First-principles data

formula; symmetry; system; theory; result
Mg3Se2S; I-4m2; (114) surface; r²SCAN+rVV10; surface energy γ 0.82 J m⁻²
Tl4TiO4; I-4; -; r²SCAN+rVV10; V/N 19.8 Å³ per atom
CaNi5; P6/mmm; -; r2SCAN; "modulus of elasticity in shear 72 GPa; tensile modulus 184 GPa"
Y16PdGa15O48; P-1; -; r²SCANh; calculated energy band gap 1.95 eV
Al3VO6; Pna2_1; -; r²SCAN+U; magnetic moment per atom 0.00 Bohr magnetons per atom
Sn4B2O11; P-1; -; r2SCAN; V/N 11.5 Å³ per atom
BaAg2SiSe4; P3_121; -; HSE06; calculated minimum direct energy gap 2.37 eV
SiSe2; P2/c; -; r²SCAN+rVV10; magnetic moment per atom 0.00 Bohr magnetons per atom
Cs6Rb8Si4Te3F24; R-3m; -; r2SCAN; "ρ 3.57 g cm⁻³; E_hull (compound itself excluded from the hull) 10 meV/atom; atomisation energy per atom 4.24 eV atom⁻¹"
Hf15Os16; Fm-3m; nonmagnetic calculation; r2SCAN; formation energy from the elements -0.62 eV atom⁻¹
Zr27C26; Fm-3m; -; r2SCAN; V/N 13.3 Å³ per atom
ScNi4Ge2; P4_2/mnm; -; r2SCAN; bulk elastic modulus 166 GPa